Calculated properties

Task: estimate the r2SCAN ΔSCF on r2SCAN+rVV10 geometries result for a surface Ga atom (bonded to 3 O, and to Cl of the adsorbate; 1.9 Å below the adsorbate-free surface's top heavy atom) beside reacted BCl3 (split into BCl2 (on O and Zn) and Cl (on Ga)) on bare a-InGaZnO4 (surface coverage 0.86 nm⁻²) (remark: its lab check passed, but had no case like this; one small patch, and a learned potential made the glass; other products may be lower).
Answer: gallium 2p3/2 core-electron binding energy shift (ΔCEBE) from the same level in the substrate 0.31 eV, initial-state contribution to the Ga 2p3/2 core-level shift relative to the substrate peak 0.15 eV and Ga 2p3/2 core-level shift from the substrate line (final-state part only) 0.16 eV

Task: estimate the r2SCAN ΔSCF on r2SCAN+rVV10 geometries result for a surface Ga atom (bonded to F and 3 N; 1.7 Å below the surface's top heavy atom; one of 3 alike) of partially F-terminated GaN(0001) (three F to every four top Ga atoms) (remark: its lab check passed, but had no case like this; the slab has an unscreened polarization field; the slab's own field lowers the top's lines by roughly 0.2 eV against the substrate's).
Answer: gallium 2p3/2 core-electron binding energy shift (ΔCEBE) from the same level in the substrate -0.08 eV and initial-state contribution to the Ga 2p3/2 core-level shift relative to the substrate peak -0.56 eV

Task: estimate the PBEsol ΔSCF on r2SCAN+rVV10 geometries result for a Ga atom (bonded to O of the surface) of reacted GaMe (split into GaHO (with OH from the slab, with no bond to the surface) and CH3 (on Si)) on (101)-oriented α-cristobalite SiO2 with a single-silanol surface concentration of 4.9 × 10¹⁴ cm⁻² (surface coverage 0.61 nm⁻²) (remark: not checked against measurements; other products may be lower).
Answer: core-level Ga 2p3/2 binding-energy shift (relative to Ga bonded to C in gaseous GaMe) -0.43 eV

Q: What does r2SCAN ΔSCF on r2SCAN+rVV10 geometries give for a surface Ga atom (bonded to 3 As, and to Cl of the adsorbate; 0.3 Å below the adsorbate-free surface's top heavy atom) beside the adsorbed product of the step MoO2Cl2 → MoO2Cl* + Cl* on bare GaAs(110) (coverage 0.74 per nm²) (remark: its lab check passed, but had no case like this; the product may have lower forms)?
A: The gallium 2p3/2 core-electron binding energy shift (ΔCEBE) from the same level in the substrate is 0.23 eV, the initial-state contribution to the Ga 2p3/2 core-level shift relative to the substrate peak is -0.09 eV and the Ga 2p3/2 core-level shift from the substrate line (final-state part only) is 0.32 eV.

Task: estimate the HSE06 ΔSCF on r2SCAN+rVV10 geometries result for a surface Ga atom (bonded to 3 O, and to O of the adsorbate; 0.2 Å below the adsorbate-free surface's top heavy atom) beside reacted acetylacetone (enol) (split into C5H7O2 (on Ga) and H (on O)) on bare (010) face of beta-Ga2O3 (surface coverage 0.73 nm⁻²) (remark: its lab check passed, but had no case like this; the surface is metastable, as it has a lower form; other products may be lower).
Answer: gallium 2p3/2 core-electron binding energy shift (ΔCEBE) from the same level in the substrate -0.15 eV